{"compound": "Bi1 Li3 O4", "space_group": "I-42m, tetragonal", "method": "GGA-PBEsol", "formation energy [eV per atom]": -1.57}
{"compound": "C2 Mo1 Ta1", "space_group": "P-6m2, hexagonal", "method": "r²SCAN", "formation energy [eV per atom]": -0.26}
{"compound": "Bi1 Sb3 Te6", "space_group": "C2/c, monoclinic", "method": "PET-OMat-S (machine-learned potential)", "formation energy [eV per atom]": -0.02}
{"compound": "Co1 Li9 Mg2 O3", "space_group": "P-3m1, trigonal", "method": "GGA-PBEsol", "formation energy [eV per atom]": -0.70}
{"compound": "Pd1 Si2 Sr1", "space_group": "Cmcm, orthorhombic", "method": "r²SCAN+SOC", "remark": "doubtful: it includes the strain energy of another functional's geometry", "formation energy [eV per atom]": -0.63}
{"compound": "Cr1 O2 Zn1", "space_group": "R-3m, rhombohedral", "method": "RPA@r²SCAN", "formation energy [eV per atom]": -1.61}
{"compound": "ordered Sn0.5Si0.5C3", "space_group": "Amm2, orthorhombic", "method": "r²SCAN", "formation energy [eV per atom]": 0.68}
{"compound": "hexagonal NiSe", "space_group": "P63/mmc", "measured": "NiSe (phase not stated): formation enthalpy = -74.893 kJ/mol", "method": "RPA@PBEsol", "remark": "doubtful: it includes the strain energy of another functional's geometry", "formation energy [eV per atom]": -0.25}
{"compound": "Cu2 F8 P1 Sr1", "space_group": "P-1, triclinic", "method": "r²SCAN", "formation energy [eV per atom]": -2.25}
{"compound": "Hg1 Li4 P2", "space_group": "R-3m, rhombohedral", "method": "GGA-PBEsol", "formation energy [eV per atom]": -0.53}
{"compound": "Cl1 O6 Rh1 Sr1", "space_group": "P312, trigonal", "method": "SevenNet-0+D3(BJ) (machine-learned potential)", "formation energy [eV per atom]": -0.68}
{"compound": "Fe5Ni6Ga", "space_group": "C2/m", "method": "r²SCAN+rVV10", "remark": "doubtful: it includes the strain energy of another functional's geometry", "formation energy [eV per atom]": -0.14}
{"compound": "Ag1 Cu1", "space_group": "Pmma, orthorhombic", "method": "HSE06", "remark": "doubtful: it includes the strain energy of another functional's geometry", "formation energy [eV per atom]": 0.08}
{"compound": "Fe1 Hf5 Mo4", "space_group": "P4/mmm, tetragonal", "method": "GGA-PBEsol", "formation energy [eV per atom]": -0.04}
{"compound": "Ti2Co4GeAl", "space_group": "P4/mmm", "method": "GGA-PBEsol", "formation energy [eV per atom]": -0.50}
{"compound": "Pt6Cu2Zn", "space_group": "Fmmm", "method": "HSE06", "formation energy [eV per atom]": -0.27}